Simulation summary

Calculations on neutral Ag on the La site (14-fold site) in Ag2 In1 La5 (space group No. 140) (32-atom supercell, referenced to the pure elements) with PET-OMat-S (machine-learned potential) yield a formation energy of 0.1 eV. Calculations on neutral interstitial H in Hf3 Se8 Sn1 (space group No. 10) (24-atom supercell, referenced to the pure elements) with rVV10 yield a formation energy of 0.3 eV. With PBEsol, we obtain for a neutral Ge vacancy (site 10 of 10) in C1 Ge10 Si5 (space group No. 1) (32-site supercell) (remark: doubtful: it relaxed to a cell whose proportions differ from the given one's by over 8%) a density of states within about 0.4 eV of the Fermi level of 0.149 states/eV per atom. With r2SCAN, we obtain for Al replacing Ga in Ba2 Ga1 Mg2 (space group No. 2) (1 out of 6) a substitution energy of 0.5 eV. Calculations on a (010)-oriented surface of dicobalt diphosphate (Co2P2O7) (space group No. 14) (film thickness 9.7 Å) with HSE06 (remark: not the ground state) yield a largest spin moment on one atom of 2.700 μB. With HLE16, we obtain for the Ba2 Cu1 Li1 P2(11-20) surface (space group No. 187) (film thickness 4.3 Å) an electron affinity of 1.5 eV. With HSE06, we obtain for a neutral Cd vacancy (site 1 of 2) in ordered Cd0.4Hg0.4Zn0.2S (space group No. 8) (50-atom supercell, referenced to the pure elements) (remark: doubtful: it includes the strain energy of another functional's geometry) a formation energy of 4.9 eV. With HSE03, we obtain for a neutral Ba vacancy (4-fold site) in Ba4 In1 Mg1 (space group No. 123) (24-site supercell) a density of states within about 0.4 eV of the Fermi level of 1.007 states/eV per atom. Calculations on a (001)-oriented surface of yttrium disulfide (YS2) (space group No. 14) (film thickness 3.9 Å) with TM yield an ionization energy of 6.3 eV. Calculations on a neutral Pd vacancy in Mg3Pd4Al (space group I4/mmm) (32-atom cell, from the pure elements) with r²SCAN+D3(BJ) yield a formation energy of 1.9 eV. Calculations on Sb1 Se3 Sn1 (space group No. 148) with EV93 (remark: doubtful: the k-mesh, or the interpolation on it, may be too coarse) yield an onset of strong absorption (10 per μm) of 1.656 eV. With PBEsol, we obtain for a neutral Ag-on-Au antisite (next to 2 Pd and 6 Sn) in Pd3Au4AgSn8 (space group P-3m1) (48-atom cell, from the pure elements) a formation energy of 0.4 eV. Calculations on the Mo1 Nb1 P3 Ta1(010) surface (space group No. 8) (film thickness 6.5 Å) with HSE03+SOC yield a density of states within about 0.2 eV of the Fermi level of 0.558 states/eV per atom. With r2SCAN, we obtain for Fe1 Ge2 Mn4 N2 V1 (space group No. 97) (remark: doubtful) a formation energy of -0.3 eV/atom. With PBEsol, we obtain for Ga4 In1 Ir1 Nd1 (space group No. 123) a net magnetic moment of 0.5 μB/atom. With PBEsol, we obtain for the (10-10) surface of Pd6Ge2Sb (space group P-62m) (18.5 Å film) a work function of 4.8 eV.